First-principles data

Calculations on an isolated Cu adatom on Al(100) with r2SCAN+rVV10 yield a minimum adatom–Al distance in the ground-state adsorption geometry of 2.35 Å, an elevation above the unadsorbed surface's outermost atom at the energetically lowest site of 0.76 Å and an absolute value of the Hirshfeld-projected spin moment on the adatom, most stable site of 0.00 μ_B.